{"compound": "Sb at the coincidence interface of Mo(001) with TiN(001)", "system": "one solute atom per 0.79 nm², matched at 8:9 surface cells, rotated by 45°, TiN strained by -0.7% and -0.7%", "method": "RPBE", "remark": "the same calculation in r2SCAN missed its lab check; an idealized interface, with no sites tried inside the TiN", "solute-induced change in the work of separation per solute atom in the Rice-Wang model, solute on the Mo side after fracture (negative = embrittling) [eV]": -2.11}
{"compound": "Ta at the fcc Ir Σ7 (321)[1̄11] symmetric tilt GB", "system": "solute concentration at the boundary of 1 atom/0.83 nm²", "method": "DFT (r2SCAN)", "remark": "only its sign was checked against measurements", "Rice-Wang change in work of separation per solute atom, solute left in its as-cleaved position (negative if embrittling) [eV]": 0.26, "Δ(2γ_int), solute left at its as-cleaved site [J/m²]": 0.05}
{"compound": "Hf at the coincidence heterointerface of Cu(111) on Si-terminated 3C-SiC(111)", "system": "1 solute per 0.72 nm², 13:9 surface unit cell match, twist angle 13.9°, SiC strain -1.4% and -1.4%", "method": "RPBE", "remark": "the same calculation in r2SCAN missed its lab check; an idealized interface, with no sites tried inside the SiC; the conductor would break within itself first; includes a transfer of charge that parted faces wouldn't have", "Rice-Wang change in work of separation per solute atom, solute on the SiC fracture surface (negative if embrittling) [eV]": 0.87}
{"compound": "interstitial C at the coincidence interface of Al-terminated θ-CuAl2(001) with N-terminated WC-type TaN(0001)", "system": "one solute atom per 1.08 nm², matched at 3:15 surface cells, rotated by 15°, TaN strained by 0.1% and -3.7%", "method": "DFT (r2SCAN)", "remark": "this method missed its lab check; an idealized interface, with no sites tried inside the TaN; the fracture surfaces are metastable; the conductor would break within itself first", "Rice-Wang change in work of separation per solute atom, solute on the CuAl₂ fracture surface (negative if embrittling) [eV]": -0.56, "change in interfacial work of separation ΔW_sep per area, solute on the CuAl₂ side after fracture [J/m²]": -0.08}
{"compound": "Ti at the coincidence interface of Rh(111) with Ti(0001)", "system": "one solute atom per 1.00 nm², matched at 16:13 surface cells, rotated by 13.9°, Ti strained by 1.6% and 1.6%", "method": "DFT (r2SCAN)", "remark": "this method missed its lab check; an idealized interface, with no sites tried inside the Ti; the conductor would break within itself first", "solute-induced change in the work of separation per solute atom in the Rice-Wang model, solute on the Ti side after fracture (negative = embrittling) [eV]": 3.21, "change in ideal work of separation per area, solute remaining on the Ti surface [J/m²]": 0.51}
{"compound": "Cu at the coincidence interface of Ir(111) with β-Si3N4(0001)", "system": "one solute atom per 1.60 nm², matched at 25:3 surface cells, rotated by 30°, Si3N4 strained by 3.2% and 3.2%", "method": "RPBE", "remark": "the same calculation in r2SCAN missed its lab check; an idealized interface, with no sites tried inside the Si3N4; the fracture surfaces are metastable; includes a transfer of charge that parted faces wouldn't have", "Rice-Wang change in work of separation per solute atom, solute on the Si₃N₄ fracture surface (negative if embrittling) [eV]": 1.00}
{"compound": "Cu Σ5 (001) twist GB (fcc) with Hf", "system": "solute concentration at the boundary of 1 atom/0.64 nm²", "method": "RPBE", "remark": "only its sign in r2SCAN was checked against measurements; may depend strongly on the coverage", "effect of solute on work of separation, per solute atom, Rice-Wang (positive = cohesion-enhancing, negative = embrittling), ground-state solute site on either fracture surface [eV]": 0.49}
{"compound": "W on the Al site at the coincidence interface between Al₃Sc(111) and N-terminated TaN(0001) in the WC structure", "system": "1 solute per 0.87 nm², 1:4 surface unit cell match, twist angle 0°, TaN strain -1.6% and -1.6%", "method": "RPBE", "remark": "the same calculation in r2SCAN missed its lab check; an idealized interface, with no sites tried inside the TaN; a lower, rearranged form isn't counted; the conductor would break within itself first; the fracture surfaces are metastable", "Rice-Wang change in work of separation per solute atom, solute on the Al₃Sc fracture surface (negative if embrittling) [eV]": 0.39}
{"compound": "Rh at the Σ19 (116)[11̄0] STGB in bcc Mo", "system": "solute concentration at the boundary of 1 atom/0.61 nm²", "method": "DFT (r2SCAN)", "remark": "only its sign was checked against measurements", "Rice-Wang change in work of separation per solute atom, solute left in its as-cleaved position (negative if embrittling) [eV]": 0.06, "Δ(2γ_int), solute left at its as-cleaved site [J/m²]": 0.02}
{"compound": "W at the coincidence interface of Rh(111) with bcc Ta(110)", "system": "1 solute per 0.75 nm², 6:5 surface unit cell match, twist angle 19.5°, Ta strain -0.4% and -2.4%", "method": "DFT (r2SCAN)", "remark": "this method missed its lab check; an idealized interface, with no sites tried inside the Ta; the host has moments that may be an artifact; the conductor would break within itself first", "solute-induced change in the work of separation per solute atom in the Rice-Wang model, solute on the Rh side after fracture (negative = embrittling) [eV]": -0.53, "change in ideal work of separation per area, solute remaining on the Rh surface [J/m²]": -0.11}
{"compound": "Si at the Cu(111)/Ta-terminated rock-salt TaN(111) coincidence interface", "system": "1 solute per 0.72 nm², 13:9 surface unit cell match, twist angle 13.9°, TaN strain -2.3% and -2.3%", "method": "RPBE", "remark": "the same calculation in r2SCAN missed its lab check; an idealized interface, with no sites tried inside the TaN; the partner has distorted; the conductor would break within itself first", "solute-induced change in the work of separation per solute atom in the Rice-Wang model, solute on the Cu side after fracture (negative = embrittling) [eV]": 0.32}
{"compound": "Sb substituting for Si at the metastable form of the coincidence interface of Si-terminated NiSi2(111) with N-terminated TiN(111)", "system": "1 solute per 0.88 nm², 7:12 surface unit cell match, twist angle 10.9°, TiN strain -2.8% and -2.8%", "method": "DFT-PBEsol", "remark": "the same calculation in r2SCAN missed its lab check; an idealized interface, with no sites tried inside the TiN; the clean interface may be only metastable; the fracture surfaces are metastable; the conductor would break within itself first", "Rice-Wang change in work of separation per solute atom, solute on the NiSi₂ fracture surface (negative if embrittling) [eV]": -1.71}
{"compound": "Ag at the Σ3 (111)[1-10] symmetric tilt grain boundary in bcc W", "system": "one solute atom per 0.70 nm²", "method": "DFT (r2SCAN)", "remark": "only its sign was checked against measurements", "effect of solute on work of separation, per solute atom, Rice-Wang (positive = cohesion-enhancing, negative = embrittling), ground-state solute site on either fracture surface [eV]": -1.57, "Δ(2γ_int), solute at its most stable site on either fracture surface [J/m²]": -0.36}
{"compound": "Os at the coincidence interface of Cu(111) with β-Si3N4(0001)", "system": "one solute atom per 0.50 nm², matched at 9:1 surface cells, rotated by 0°, Si3N4 strained by -0.3% and -0.3%", "method": "DFT-PBEsol", "remark": "the same calculation in r2SCAN missed its lab check; an idealized interface, with no sites tried inside the Si3N4; the conductor would break within itself first; the fracture surfaces are metastable", "solute-induced change in the work of separation per solute atom in the Rice-Wang model, solute on the Cu side after fracture (negative = embrittling) [eV]": 0.47}
{"compound": "Mo_Al at the Σ5 (310)[001] STGB of CsCl-type IrAl", "system": "solute concentration at the boundary of 1 atom/0.85 nm²", "method": "DFT-PBEsol", "remark": "not checked against measurements", "effect of solute on work of separation, per solute atom, Rice-Wang (positive = cohesion-enhancing, negative = embrittling), ground-state solute site on either fracture surface [eV]": 0.49}
{"compound": "C11b WSi₂ with As substituted on Si sites at the (114)[11̄0] symmetric tilt grain boundary", "system": "solute concentration at the boundary of 1 atom/0.82 nm²", "method": "DFT (r2SCAN)", "remark": "not checked against measurements", "Rice-Wang change in work of separation per solute atom, solute left in its as-cleaved position (negative if embrittling) [eV]": -0.35}
{"compound": "Zr at the coincidence interface between Mo(110) and bilayer graphene", "system": "1 solute atom/1.12 nm², supercell matching 16:22 surface cells, rotation θ = 6.2°, ε(graphene) = -0.1%, -2.6%", "method": "r²SCAN+rVV10", "remark": "the same calculation in r2SCAN missed its lab check; an idealized interface, with no sites tried inside the graphene", "solute-induced change in the work of separation per solute atom in the Rice-Wang model, solute on the Mo side after fracture (negative = embrittling) [eV]": 0.67, "change in ideal work of separation per area, solute remaining on the Mo surface [J/m²]": 0.10}
{"compound": "Ta_Cu at the (211) twin boundary in θ-CuAl₂", "system": "solute concentration at the boundary of 1 atom/0.74 nm²", "method": "RPBE", "remark": "not checked against measurements; a lower, rearranged form isn't counted; may depend strongly on the coverage", "effect of solute on work of separation, per solute atom, Rice-Wang (positive = cohesion-enhancing, negative = embrittling), ground-state solute site on either fracture surface [eV]": -0.02}
{"compound": "fluorine interstitial at the coincident-site interface joining RuAl(110) to the O-terminated α-quartz-type SiO₂(0001) face", "system": "1 solute per 1.26 nm², 10:6 surface unit cell match, twist angle 0°, SiO₂ strain 1.1% and -1%", "method": "DFT (r2SCAN)", "remark": "this method missed its lab check; an idealized interface, with no sites tried inside the SiO2; the partner has distorted; may not be fully relaxed; the host has moments that may be an artifact; the interface was relaxed in a higher electronic state; the conductor would break within itself first; the fracture surfaces are metastable; the bare oxygen-rich face may have a lower form", "Rice-Wang change in work of separation per solute atom, solute on the RuAl fracture surface (negative if embrittling) [eV]": -1.05, "change in interfacial work of separation ΔW_sep per area, solute on the RuAl side after fracture [J/m²]": -0.13}
{"compound": "Au at the coincidence-site interface formed by Ru(0001) and low (α) quartz SiO₂(0001) with O termination", "system": "1 solute per 0.82 nm², 13:4 surface unit cell match, twist angle 13.9°, SiO₂ strain -0.9% and -0.9%", "method": "RPBE", "remark": "the same calculation in r2SCAN missed its lab check; an idealized interface, with no sites tried inside the SiO2; the fracture surfaces are metastable; the bare oxygen-rich face may have a lower form", "solute-induced change in the work of separation per solute atom in the Rice-Wang model, solute on the Ru side after fracture (negative = embrittling) [eV]": -0.71}
{"compound": "MnP-type NiSi with Mg substituted on Si sites at the (011) twin boundary", "system": "solute concentration at the boundary of 1 atom/0.66 nm²", "method": "DFT (r2SCAN)", "remark": "not checked against measurements", "effect of solute on work of separation, per solute atom, Rice-Wang (positive = cohesion-enhancing, negative = embrittling), ground-state solute site on either fracture surface [eV]": -0.89, "Δ(2γ_int), solute at its most stable site on either fracture surface [J/m²]": -0.21, "solute segregation energy to the free surface of NiSi, substitutional bulk reference, most favourable site on either fracture surface (negative favours segregation) [eV]": -0.80}
{"compound": "Ni-for-Si substitution at the Σ5 (310)[001] STGB of fluorite CoSi₂", "system": "solute concentration at the boundary of 1 atom/0.89 nm²", "method": "DFT-PBEsol", "remark": "not checked against measurements; the fracture surfaces are metastable", "effect of solute on work of separation, per solute atom, Rice-Wang (positive = cohesion-enhancing, negative = embrittling), ground-state solute site on either fracture surface [eV]": -0.57}
{"compound": "B substituting for Si at the tetragonal WSi₂(110)/N-terminated TiN(111) coincidence interface", "system": "1 solute per 0.71 nm², 4:9 surface unit cell match, twist angle 0.2°, TiN strain 1.2% and 0.4%", "method": "DFT (r2SCAN)", "remark": "this method missed its lab check; an idealized interface, with no sites tried inside the TiN; the fracture surfaces are metastable", "Rice-Wang change in work of separation per solute atom, solute on the TiN fracture surface (negative if embrittling) [eV]": -0.38, "change in interfacial work of separation ΔW_sep per area, solute on the TiN side after fracture [J/m²]": -0.09}
{"compound": "W substituting for Ni at the Σ5 (210)[001] symmetric tilt grain boundary in CsCl-type NiAl", "system": "one solute atom per 0.73 nm²", "method": "DFT-PBEsol", "remark": "not checked against measurements", "Rice-Wang change in work of separation per solute atom, solute left in its as-cleaved position (negative if embrittling) [eV]": 0.40}
{"compound": "H in fcc Au at the Σ = 11 symmetric tilt boundary, GB plane (113), rotation axis [11̄0]", "system": "solute concentration at the boundary of 1 atom/0.71 nm²", "method": "RPBE", "remark": "only its sign in r2SCAN was checked against measurements", "Rice-Wang change in work of separation per solute atom, solute left in its as-cleaved position (negative if embrittling) [eV]": -0.42}
{"compound": "Mn substituting for Ti at the coincidence interface of C54 TiSi₂(001) with Si-terminated 3C-SiC(111)", "system": "one solute in every 0.59 nm², 3:7 surface cells coincident, 10.7° twist, SiC lattice strained by 1.6% and 1%, axes ordered from a (shortest) to c (longest)", "method": "DFT (r2SCAN)", "remark": "this method missed its lab check; an idealized interface, with no sites tried inside the SiC; includes a transfer of charge that parted faces wouldn't have", "Rice-Wang change in work of separation per solute atom, solute on the SiC fracture surface (negative if embrittling) [eV]": 0.97, "change in interfacial work of separation ΔW_sep per area, solute on the SiC side after fracture [J/m²]": 0.26}
{"compound": "interstitial F atom at the commensurate interface between the Si-terminated (111) surfaces of NiSi₂ and 3C-SiC", "system": "1 solute per 1.13 nm², 9:13 surface unit cell match, twist angle 13.9°, SiC strain 2.9% and 2.9%", "method": "RPBE", "remark": "the same calculation in r2SCAN missed its lab check; an idealized interface, with no sites tried inside the SiC; the conductor would break within itself first", "Rice-Wang change in work of separation per solute atom, solute on the NiSi₂ fracture surface (negative if embrittling) [eV]": -1.69}
{"compound": "Sn at the Σ13 (314̄0)[0001] STGB in hcp Ru", "system": "solute concentration at the boundary of 1 atom/0.83 nm²", "method": "DFT (r2SCAN)", "remark": "only its sign was checked against measurements; the host has moments that may be an artifact", "Rice-Wang change in work of separation per solute atom, solute left in its as-cleaved position (negative if embrittling) [eV]": -1.33, "Δ(2γ_int), solute left at its as-cleaved site [J/m²]": -0.26}
{"compound": "Ge at the coincidence interface of Ru(0001) with N-terminated TiN(111)", "system": "one solute atom per 1.01 nm², matched at 16:13 surface cells, rotated by 13.9°, TiN strained by 0.3% and 0.3%", "method": "DFT (r2SCAN)", "remark": "this method missed its lab check; an idealized interface, with no sites tried inside the TiN", "solute-induced change in the work of separation per solute atom in the Rice-Wang model, solute on the Ru side after fracture (negative = embrittling) [eV]": -1.32, "change in ideal work of separation per area, solute remaining on the Ru surface [J/m²]": -0.21}
{"compound": "Ag at the fcc Rh Σ7 (321)[1̄11] symmetric tilt GB", "system": "solute concentration at the boundary of 1 atom/0.81 nm²", "method": "DFT (r2SCAN)", "remark": "only its sign was checked against measurements; the host has moments that may be an artifact", "effect of solute on work of separation, per solute atom, Rice-Wang (positive = cohesion-enhancing, negative = embrittling), ground-state solute site on either fracture surface [eV]": -1.35, "Δ(2γ_int), solute at its most stable site on either fracture surface [J/m²]": -0.27}
{"compound": "Mn substituting for Al at the Σ7 (321)[1̄11] symmetric tilt grain boundary in CsCl-type RuAl", "system": "solute concentration at the boundary of 1 atom/1.00 nm²", "method": "DFT (r2SCAN)", "remark": "not checked against measurements; the host has moments that may be an artifact", "effect of solute on work of separation, per solute atom, Rice-Wang (positive = cohesion-enhancing, negative = embrittling), ground-state solute site on either fracture surface [eV]": 0.08, "Δ(2γ_int), solute at its most stable site on either fracture surface [J/m²]": 0.01, "solute segregation energy to the free surface of RuAl, substitutional bulk reference, most favourable site on either fracture surface (negative favours segregation) [eV]": 0.04}
{"compound": "interstitial F at the Σ11 (113)[1-10] symmetric tilt grain boundary in fluorite NiSi2", "system": "one solute atom per 0.72 nm²", "method": "DFT (r2SCAN)", "remark": "not checked against measurements; the cut leaves faces that lie above the crystal's plain ones", "effect of solute on work of separation, per solute atom, Rice-Wang (positive = cohesion-enhancing, negative = embrittling), ground-state solute site on either fracture surface [eV]": -1.00, "Δ(2γ_int), solute at its most stable site on either fracture surface [J/m²]": -0.22}